First-principles data

Crystal	Symmetry	Case	Method	Surface energy per unit area [J m-2]
AuSn4	#68	(110) surface plane, 8.5 Å thick	PET-MAD-S 1.6 (machine-learned potential)	0.42